Computed values

Calculations on GaBP2 in R3m (-2% biaxial strain in the (0001) plane) with PBE yield an ε_⊥ (normal to the (0001) plane) of 0.671 %.

With PBEsol, we obtain for GaAlN2 in P3m1 (+3% biaxial strain in the (0001) plane) an ε_⊥ (normal to the (0001) plane) of -1.618 %.

Calculations on rhombohedral LaGaO3 in R-3c (-0.75% biaxial strain in the (0001) plane) with PBEsol yield an ε_⊥ (normal to the (0001) plane) of 0.528 %.

Calculations on Cr2WMoN4 in P3m1 (+2.4% biaxial strain in the (0001) plane) with PBE yield an ε_⊥ (normal to the (0001) plane) of -1.188 %.

Calculations on hcp Cu in P63/mmc (+2% biaxial strain in the (0001) plane) with PBEsol yield an ε_⊥ (normal to the (0001) plane) of -1.516 %.

Calculations on TaZrSi2 in R-3m (+1% biaxial strain in the (0001) plane) with PBEsol yield an ε_⊥ (normal to the (0001) plane) of -1.556 %.

With rev-vdW-DF2, we obtain for magnesium metastannate in R3m (+1% biaxial strain in the (0001) plane) an ε_⊥ (normal to the (0001) plane) of -1.235 %.

Calculations on Li2PtOsO6 in R-3 (-3% biaxial strain in the (0001) plane) with PBE yield an ε_⊥ (normal to the (0001) plane) of 2.947 %.

Calculations on Nb2Ti3W3N8 in P3m1 (+2% biaxial strain in the (0001) plane) with r²SCAN yield an ε_⊥ (normal to the (0001) plane) of -0.774 %.

With PBEsol, we obtain for Cd2SSe in P3m1 (+2.25% biaxial strain in the (0001) plane) an ε_⊥ (normal to the (0001) plane) of -2.033 %.

Calculations on HfZrNbN3 in P3m1 (+0.8% biaxial strain in the (0001) plane) with r²SCAN yield an ε_⊥ (normal to the (0001) plane) of -0.722 %.

With LDA, we obtain for LaNdH6 in R-3m (+0.75% biaxial strain in the (0001) plane) an ε_⊥ (normal to the (0001) plane) of -0.226 %.

With PBEsol, we obtain for Al2Cu in P-3m1 (-2% biaxial strain in the (0001) plane) an ε_⊥ (normal to the (0001) plane) of 1.035 %.

Calculations on Na3ClI2 in P-3m1 (+3% biaxial strain in the (0001) plane) with PBE yield an ε_⊥ (normal to the (0001) plane) of -2.527 %.

With r²SCAN, we obtain for ZrTa3Nb4N8 in P3m1 (+0.5% biaxial strain in the (0001) plane) an ε_⊥ (normal to the (0001) plane) of -0.248 %.

Calculations on WTiSSe3 in P3m1 (-3% biaxial strain in the (0001) plane) with PBE+D3(BJ) yield an ε_⊥ (normal to the (0001) plane) of 1.470 %.

With PBEsol, we obtain for Ta2Ru2Ni3Si8 in R3m (+0.5% biaxial strain in the (0001) plane) an ε_⊥ (normal to the (0001) plane) of -0.532 %.

Calculations on Ga5PAs4 in R3m (-1% biaxial strain in the (0001) plane) with PBE yield an ε_⊥ (normal to the (0001) plane) of 0.425 %.

Calculations on wurtzite MgS in P63mc (-0.8% biaxial strain in the (0001) plane) with PBEsol yield an ε_⊥ (normal to the (0001) plane) of 0.875 %.

With rev-vdW-DF2, we obtain for GeGa2Te4 in R3m (+1.6% biaxial strain in the (0001) plane) an ε_⊥ (normal to the (0001) plane) of -1.786 %.

Calculations on SnMoS4 in P-6m2 (+2.4% biaxial strain in the (0001) plane) with rev-vdW-DF2 yield an ε_⊥ (normal to the (0001) plane) of -1.172 %.

With PBE, we obtain for Mn2SeTe in P-6m2 (+1.6% biaxial strain in the (0001) plane) an ε_⊥ (normal to the (0001) plane) of -1.247 %.

Calculations on Be3La2P4 in P-6m2 (-0.75% biaxial strain in the (0001) plane) with PBE yield an ε_⊥ (normal to the (0001) plane) of 0.367 %.

Calculations on TaMoS4 in P-6m2 (-1% biaxial strain in the (0001) plane) with PBE+D3(BJ) yield an ε_⊥ (normal to the (0001) plane) of 0.256 %.